Simulation summary

DFT-PBEsol predicts that wurtzite magnesium telluride(11-20) surface (13.7 Å film) has an IP of 5.91 eV.
DFT-PBEsol predicts that rhombohedral ZnSnCTe(11-20) surface (space group R3m) (7.6 Å film) has an IP of 4.84 eV.
DFT-PBE gives the (110) surface of diamond cubic Si (space group Fd-3m) (15.5 Å film, hydrogen-capped) an IP of 4.66 eV.
HSE06@PBE gives a freestanding sheet of Sb₄SSe₂Te₃ (remark: doubtful) an IP of 4.98 eV.
DFT-PBEsol predicts that the (11-20) surface of ScInAlN3 (space group P3m1) (6.2 Å film) has an IP of 4.49 eV.
DFT (LDA) gives zinc-blende silicon carbide(1 1 0) surface (6.2 Å film, hydrogen-capped) an IP of 5.33 eV.
DFT (LDA) predicts that a sheet of BP (space group P-6m2) (2 layers) (remark: doubtful) has an IP of 5.38 eV.
vdW-DF-cx gives tetragonal Li₄BaP₂(1 1 0) surface (space group I4₁/amd) (8.2 Å film) an IP of 2.86 eV.
DFT-PBEsol predicts that orthorhombic SnSiO₄(1 1 0) surface (space group C222₁) (10.2 Å film) has an IP of 8.38 eV.
DFT-PBEsol gives a (1 1 0)-oriented surface of monoclinic indium disilicate (In₂Si₂O₇) (space group C2/m) (10.4 Å film) an IP of 7.32 eV.
DFT (LDA) gives rhombohedral Na₂ClBr(11-20) surface (space group R-3m) (8.0 Å film) an IP of 6.27 eV.
HSE03 gives a freestanding sheet of rhombohedral GeSb₂Se₂Te₂ (space group R3m) (2 layers) (remark: doubtful) an IP of 5.90 eV.
DFT-PBEsol gives rhombohedral LiAgCl₂(11-20) surface (space group R3m) (8.0 Å film) an IP of 6.54 eV.
DFT (LDA) gives a sheet of Ge2Sc2Se5 (space group P-3m1) (2 layers) an IP of 6.01 eV.
DFT (LDA) predicts that the (11-20) surface of In2Al3As5 (space group R3m) (8.3 Å film) has an IP of 5.29 eV.
DFT-PBEsol predicts that wurtzite aluminum phosphide(10-10) surface (13.5 Å film) has an IP of 5.59 eV.